Within HSE06@PBE, a (10-10) film of GaN (about 14 Å thick, with Al for the outermost Ga) is found to have an EA of 3.30 eV.